Simulation summary

Crystal	Space group	System	Theory	Remark	Result
cubic BN	-	Sb_B, neutral defects at 1e20 cm⁻³	PBEsol (partly with r²SCAN force constants) + T-matrix and Boltzmann transport	the same calculation in r2SCAN missed its lab check; from a small supercell, whose images affect the defect strongly	avg. phonon-defect scattering rate (ΔM only, f = 3 THz) 3.0 ns⁻¹; avg. phonon-defect scattering rate (ΔM only, f = 4 THz) 16 ns⁻¹; avg. phonon-defect scattering rate (ΔM only, f = 6 THz) 700 ns⁻¹; avg. phonon-defect scattering rate (ΔM only, f = 8 THz) 230 ns⁻¹; avg. phonon-defect scattering rate (ΔM only, f = 12 THz) 64 ns⁻¹; avg. phonon-defect scattering rate (ΔM only, f = 16 THz) 60 ns⁻¹
wurtzite GaN	P6_3mc, hexagonal	nearest-neighbor H_i–F_i pair, charge +1, spin 1/2, about C1 symmetry, nucleus: N with 4 Ga at 1.93 to 1.96 Å, 2.56 Å from the atom with the most spin	PBEsol on HSE06 geometries	a lower, rearranged state exists	¹⁴N Fermi contact hyperfine constant 10.7 MHz; ¹⁴N anisotropic hyperfine constant b (A∥ = a + 2b) 4.91 MHz; CQ(¹⁴N) 0.47 MHz; ∫(ρ↑ − ρ↓) dV over the atom's Voronoi cell 0.093 electrons
amorphous InGaZnO4 of low density (5.53 g/cm³)	-	O atom (bonded to 1 In and 2 Ga; 3.50 Å from the defect) at an O vacancy holding one H (charge +1; as H on metal; the missing O was bonded to 2 In and 1 Ga; nearest metals In at 2.1 Å, In at 2.2 Å, Ga at 2.9 Å, Zn at 3.8 Å and Zn at 4.1 Å)	HSE06 on r²SCAN geometries	such values missed their lab check; a learned potential made the glass	nuclear quadrupole coupling constant C_Q of ¹⁷O 4.53 MHz
the gas-phase dissociative electron attachment e⁻ + SeMe(NHMe) → SeMe + NHMe⁻	-	-	PBE0-D3(BJ)//ωB97X-D3(BJ)	not checked against measurements	thermochemical threshold at 0 K 1.89 eV
wurtzite ZnO	-	nearest-neighbor V_Zn–In_Zn pair, charge 0, spin 1/2, about C1 symmetry, nucleus: Zn with 4 O at 1.96 to 1.98 Å, 4.8 Å from the atom with the most spin	PBEsol on HSE06 geometries	-	CQ(⁶⁷Zn) -1.62 MHz; ∫(ρ↑ − ρ↓) dV over the atom's Voronoi cell 0.004 electrons
Mo(110) with adsorbed Mo(C2H5)Br3	-	-	r²SCAN+rVV10//rev-vdW-DF2	the same calculation in rev-vdW-DF2 missed its lab check; some starts fell apart, so it may be short-lived	reaction energy to form it from solid molybdenum and gaseous HBr, CH4 and H2 -4.91 eV
aqueous conversion of [Ta(C3H2O4)(C3H3O4)(OH)2(H2O)] (distorted octahedral, singlet, ligand bound by 3 carboxyl O, protonated at carboxyl O) to [Ta(C3H2O4)(C3H3O4)(OH)2] (octahedral, singlet, ligand bound by 4 carboxyl O, protonated at carboxyl O)	-	balanced by liquid water; ligand, in any protonation state: malonate	PBE0-D3(BJ)/SMD//B3LYP-D4 with no outer waters	not checked against measurements	standard Gibbs energy difference (products − reactants) at 25 °C -17.1 kJ mol⁻¹
a free-standing (10-10) film of 6 cation layers cut from wurtzite (P63mc) AlN	-	2×1 cell, with 2 H2O taken up on each face per 31 Å² cell	LDA on r²SCAN+rVV10 geometries	the same calculation in r2SCAN+rVV10 missed its lab check	surface energy per unit area (mean of both faces, relative to the crystal and free H2O at 0 K) -1.07 J m-2; E_ads per H2O on the clean slab (negative if exothermic) -3.400 eV
atomistic model 4 of SiO2 on the (001) surface of silicon	-	Si atom (bonded to 4 Si at 2.35 to 2.36 Å; 9.0 Å into the Si from the interface) in a stack	HSE06	one small model of the interface	ground-state IAO charge of Si 0.00 e
polar Pca2₁ phase of Hf0.5Zr0.5O2 with 6.25 cat.% Al and compensating vacancies on 1.56% of O sites	-	ε = -1% (biaxial), (111) film, Hf15Zr15Al2O63 SQS supercell, uniform P reversal, spacer and polar layers trading places	LDA	the same calculation in r2SCAN+rVV10 missed its lab check; real films switch at far lower fields	intrinsic coercive field from max. dE/dP along the path, forward switching 6.4 MV/cm; backward-switching intrinsic Ec, from the steepest gradient of the energy–polarization path 4.6 MV/cm
gas-phase dissociative electron attachment e⁻ + PCl2(SMe) → PCl(SMe) + Cl⁻	-	-	ωB97M-V//ωB97X-D3(BJ)	not checked against measurements	thermochemical threshold at 0 K -0.22 eV
gas-phase dissociation CuCp(CO) → Cu(CO) + Cp	-	-	r²SCAN-D4//ωB97X-D3(BJ)	not checked against measurements	BDE at 0 K 3.89 eV
amorphous Al2O3 surface with an OH density of 7.2 nm⁻²	-	FC6H4NH2 adsorbed, 10 Pa gas pressure, 1.11 nm² cell	transition-state theory on HSE06-D3(BJ)//r²SCAN+rVV10	not checked against measurements; one patch of a glass that a learned potential made; the slab has a lower form	lg θeq for molecular adsorption at 250 °C, with no reactions considered -1.0
clean Ru(0001)	-	reaction Ru(tmm)(CO)3 → Ru(tmm)(CO)2* + CO* (Ru(tmm)(CO)3 = tricarbonyl(trimethylenemethane)ruthenium), 10 Pa gas pressure, 1.01 nm² cell	transition-state theory on rev-vdW-DF2//r²SCAN+rVV10	this method missed its lab check on sticking probabilities; an unconfirmed saddle; the adsorbed molecule has a nearly broken bond; the product can fall back, so it assumes a further step that takes 1 s; with estimated vibrations	log₁₀ of the net reaction rate per surface site (s⁻¹) at 150 °C, side reactions ignored 0.9; log₁₀ of the net reaction rate per surface site (s⁻¹) at 250 °C, side reactions ignored 0.9; log₁₀ of the net reaction rate per surface site (s⁻¹) at 350 °C, side reactions ignored 0.8; log₁₀ of the net reaction rate per surface site (s⁻¹) at 450 °C, side reactions ignored 0.8
clean Pt(111)	-	one impact of a neutral 14.3 eV Xe atom, approach at 45° from perpendicular, extrapolated incoming path passing two first-layer Pt atoms at 1.17 and 1.94 Å, target temperature 0 K	r²SCAN molecular dynamics	not checked against measurements; one trajectory, not a mean	number of substrate bonds left broken 0.00
free-standing (011) slab of polar orthorhombic (Pca21) HfO2 with 8 cation layers	-	polar axis: c, adsorbed NH3: 1 per face, cell area: 37 Å²	r²SCAN on r²SCAN+rVV10 geometries	not checked against measurements	parent bulk phase energy with the monoclinic (P21/c) bulk set to zero 61.7 meV per cation
fluorinated anatase TiO2(101), with 5.2 terminal F and 5.2 bridging F per nm²	-	etch step *TiF2 + *O + HF(g) + H2O(g) → *TiF2-F + *O-H + H2O(g) (HF splitting its H-F bond over TiF2 and O, with H2O as the proton's relay), simulation cell with a 1.16 nm² cross-section parallel to the surface	rev-vdW-DF2//r²SCAN+rVV10	not checked against measurements; a higher saddle may lie on the way; the saddle covers only a later part of the step	Ea from the adsorbed state 0.75 eV; ΔETS (relative to the separated reactants) 0.00 eV; overall energy barrier, desorption included (largest energy rise from any state to any later state) 1.39 eV
initially clean TiN(100) with 16.8 F atoms added per nm²	-	recoil ejection of F from the surface, outermost F atom with 1 F-Ti bond to the surface, recoil along the outward surface normal, 0.71 nm² cell, 0 K	RPBE on r²SCAN geometries	not checked against measurements	E_removal (neutral F to infinite separation, unrelaxed) 5.17 eV
S–Rh pair (neutral atoms, isolated)	-	ΔE = E_pair − ΣE_atom, lowest electronic state identified	scalar-relativistic Hartree-Fock	not checked against measurements	E_int at R = 2 Å -0.391 eV
otherwise H-covered Si(110)	-	reaction GeH4(g) → GeH3* + H* (dissociative adsorption) at two bonded surface atoms (bare Si and bare Si), 1.25 nm² cell	r²SCAN+rVV10	-	R(Ge-Si) in the transition-state geometry, new bond 2.98 Å; R(H-Si) in the transition-state geometry, new bond 1.60 Å; R(Ge-H) in the transition-state geometry, bond broken 1.83 Å; lower bound on the magnitude of the imaginary frequency at the transition state 276 cm^-1
clean Cu(111)	-	reaction HfCp(NMe2)3 → Hf(C5H5)(NMe2)2* + NMe2* (HfCp(NMe2)3 = (cyclopentadienyl)tris(dimethylamido)hafnium) at a full inhibitor layer of acetylacetone (enol) (bound by Hacac → C5H7O2* + ½ H2; 2.7 per nm²), cell footprint 1.48 nm²	rev-vdW-DF2//r²SCAN+rVV10	not checked against measurements; a structure isn't fully relaxed; from a constrained structure, not a true saddle; the inhibitors move aside, over an unknown barrier	saddle-point energy relative to the isolated reactants 1.74 eV; activation barrier relative to the adsorbed state 2.35 eV; change in transition-state energy on inhibition, inhibited minus uninhibited, most favourable site on each surface 1.93 eV
M-phase (P21/c) ZrO2 (111) film with 2 layers of metal ions and vacuum on both sides	-	clean surface	HSE06 on r²SCAN+rVV10 geometries	not checked against measurements; the k-mesh can miss a band edge	electron affinity from the bulk CBM, averaged over both surfaces 2.68 eV
Sn in place of one Si atom 0.6 Å below the Si-terminated C54-TiSi2(111) surface	-	axes a < b < c	rev-vdW-DF2	this method missed its lab check on pure metals; the clean surface is partly reconstructed	energy change on replacing one silicon atom with tin (source: solid α-tin, sink: solid silicon) 0.08 eV; segregation energy E_seg with respect to the same type of site at a depth of 4.4 Å (negative if this site is favoured) -1.22 eV
a-InGaO (In:Ga = 1:2)	-	In atom (bonded to 6 O; 3.66 Å from the defect) at an O vacancy (charge +2; the missing O was bonded to 2 In and 1 Ga; nearest metals Ga at 2.1 Å, In at 2.4 Å, In at 2.7 Å, Ga at 3.0 Å and Ga at 3.4 Å)	LAK on r²SCAN geometries	such values missed their lab check, which had only other elements; a learned potential made the glass	QCC C_Q for In-115 167 MHz
gas-phase reaction CaEt2 → CaEt + Et	-	-	a collision-limit estimate on CCSD(T)//PBE0-D3(BJ)	not checked against measurements	maximum possible log10 k∞ at 200 °C, k∞ in s⁻¹ -1.7; maximum possible log10 k∞ at 300 °C, k∞ in s⁻¹ 1.8; maximum possible log10 k∞ at 400 °C, k∞ in s⁻¹ 4.4
Al7InN8	Cm, monoclinic	Hf_Al, ordered compound, not a random alloy, Wyckoff site 4b, 4 × N at d_avg = 1.89 Å	HSE06	a lower state may be missing; spin-orbit coupling matters here, and is left out; less sure for a partly filled d or f shell; the host's gap may be too narrow; this method missed its lab check	E(0/+1) - E_VBM 4.38 eV; E_CBM - E(0/+1) 0.17 eV
reaction HOCl + SiH2(SiH3)2 → HCl + SiH2(SiH3)(OSiH3) in aqueous solution	-	1 M undissociated species in pure water, implicit solvent only	r²SCAN-D4/SMD//B3LYP-D4	checked against only a few measurements	ΔG of reaction (25 °C) -394.8 kJ mol⁻¹
solid Al2(mmp)2Cl4	-	molecular solid in P21/c, primitive cell of 2 formula units, assumed to pack like the corresponding gallium compound	rev-vdW-DF2	-	average aluminum–chlorine bond length 2.174 Å; average aluminum–oxygen bond length 1.915 Å; min. intermol. Cl-H dist. 2.74 Å; min. intermol. C-H dist. 2.83 Å; intermolecular d_min(H···H) 2.27 Å; min. intermol. Al-C dist. 4.38 Å
MgO(100) at zero adsorbate coverage	-	top Mg atom (originally bonded to 5 O) carrying 2 Cl and 1 TMEDA (the surface has 2 H on its O atoms; TMEDA = tetramethylethylenediamine), simulation cell with a 1.41 nm² cross-section parallel to the surface	r²SCAN+rVV10	a state may be metastable	Bader charge of the Mg atom 1.71 e; Q_Bader(ligands, total) -1.82 e; outward relaxation of the Mg atom 2.19 Å; minimum bond length of the Mg atom to the surface 1.96 Å; number of bonds still linking the Mg atom to the surface 1
Te–Cs pair (neutral atoms, isolated)	-	lowest-energy electronic solution found, head-on encounter, energy as ECM	scalar-relativistic ωB97M-V	not checked against measurements	turning-point distance for a collision energy of 1000 eV 0.751 Å; turning-point distance for a collision energy of 3000 eV 0.538 Å
a-Si3N4 with 4.3 NH2/nm² and 4.3 NH/nm²	-	reaction [C2H4S2]H* + HfCl4 → [C2H4S2]HfCl3* + HCl at a full inhibitor layer of 1,2-ethanedithiol (bound by ethanedithiol + NH2* → C2H5S2* + NH3; 3.4 per nm²), less one molecule per cell,, 10 Pa gas pressure, 1.16 nm² cell	transition-state theory on rev-vdW-DF2//r²SCAN+rVV10	not checked against measurements; a lower path may exist; its edge-sharing tetrahedra may be unusually reactive; one patch of a glass that a learned potential made; the reference layer relaxed to a lower form; the slab has a lower form; with estimated vibrations	Arrhenius activation energy at 250 °C, relative to the adsorbed state 1.30 eV; log10[k(250 °C)/s⁻¹] for the adsorbed precursor state reacting 0.6; log10 of the reverse rate constant in s⁻¹ at 250 °C 10.1; base-10 logarithm of the reactive sticking coefficient, 250 °C -7.6
the reaction PtF6(g) + 5/2 SiH3N(CH3)2(g) → PtSi(s) + 3/2 SiF4(g) + 5/2 HN(CH3)2(g) + 5/2 H2(g)	-	-	r²SCAN+rVV10//rev-vdW-DF2	this method missed its lab check, putting depositions too far uphill	ZPE-uncorrected reaction energy (electronic energies only) -17.98 eV; reaction Gibbs energy at 200 °C with all gaseous species at partial pressures of 1 bar -19.40 eV; reaction Gibbs energy at 300 °C with all gaseous species at partial pressures of 1 bar -19.71 eV; reaction Gibbs energy at 400 °C with all gaseous species at partial pressures of 1 bar -20.02 eV